formula	system	theory	remark	¹¹⁵In C_Q [MHz]
amorphous InGaZnO4 (cooled at 270 K/ps)	In atom (bonded to 4 O at 2.02 to 2.10 Å), defect-free, quenched sample 6	HSE06 on r2SCAN geometries	such values missed their lab check, which had only other elements; a learned potential made the glass	228